r²SCAN run on Mo3Fe3GaGe (molybdenum iron gallium germanide) in Pm finished: density of electronic states g(E) within roughly 0.2 eV on either side of the Fermi level = 0.493 states/eV per atom, near-EF spin polarization = -6.49 %, maximum local spin moment = 2.652 μB
GGA-PBE run on Ti2CrCN2 in P3m1 finished: density of electronic states g(E) within roughly 0.2 eV on either side of the Fermi level = 0.391 states/eV per atom, near-EF spin polarization = -5.03 %, maximum local spin moment = 2.085 μB, direction-averaged Drude plasma frequency = 3.878 eV, unscreened plasma energy in the basal plane = 4.051 eV, unscreened plasma frequency along c = 3.508 eV
GGA-PBE run on TaWTe4 (tantalum tungsten telluride), free-standing 2D crystal, strained +3% along both in-plane axes finished: density of electronic states g(E) within roughly 0.2 eV on either side of the Fermi level = 0.639 states/eV per atom, strain-induced change in total energy = 15.75 meV/atom, avg. in-plane σ2D (tension > 0) = 2.281 N/m
GGA-PBE run on Sr2ZrRuO6 (strontium zirconium ruthenium oxide) in C2/m, -0.8% [001] uniaxial strain finished: density of electronic states g(E) within roughly 0.2 eV on either side of the Fermi level = 0.272 states/eV per atom, near-EF spin polarization = -98.87 %, maximum local spin moment = 1.408 μB, strain-induced change in total energy = 0.587 meV/atom, uniaxial stress (tension positive) = -1.631 GPa
r²SCAN run on WSbI in P-6m2 finished: density of electronic states g(E) within roughly 0.2 eV on either side of the Fermi level = 0.878 states/eV per atom
GFN1-xTB (tight binding) run on anti-CdI2-type dititanium oxide, biaxially strained by -4.5% in the (0001) plane finished: density of electronic states g(E) within roughly 0.2 eV on either side of the Fermi level = 2.074 states/eV per atom, mean Fermi velocity ⟨vF⟩ = 0.749 10⁵ m/s, strain-induced change in total energy = 49.28 meV/atom, mean in-plane stress σ∥ (positive = tensile) = -14.70 GPa
GGA-PBEsol run on intermetallic RhNiAl2 in P4/mmm finished: density of electronic states g(E) within roughly 0.2 eV on either side of the Fermi level = 0.418 states/eV per atom, mean Fermi velocity ⟨vF⟩ = 4.801 10⁵ m/s
LDA run on Ti2SiGe in Pmmm, +3% biaxial strain in the (001) plane finished: density of electronic states g(E) within roughly 0.2 eV on either side of the Fermi level = 0.559 states/eV per atom, mean in-plane stress σ∥ (positive = tensile) = 4.982 GPa
LAK run on ordered Sn0.875Ge0.125 in Cm finished: density of electronic states g(E) within roughly 0.2 eV on either side of the Fermi level = 0.035 states/eV per atom
GGA-PBE run on K2TiMoO6 in P4/mmm finished: density of electronic states g(E) within roughly 0.2 eV on either side of the Fermi level = 0.095 states/eV per atom
r²SCAN run on Pb2TiMnO6 (lead titanium manganese oxide) in P4/mmm finished: density of electronic states g(E) within roughly 0.2 eV on either side of the Fermi level = 0.091 states/eV per atom, near-EF spin polarization = 71.06 %, maximum local spin moment = 2.765 μB
LDA run on PtPdSi2 in Pmmm, on the lattice of PtPdNi2 finished: density of electronic states g(E) within roughly 0.2 eV on either side of the Fermi level = 0.559 states/eV per atom, mean Fermi velocity ⟨vF⟩ = 4.872 10⁵ m/s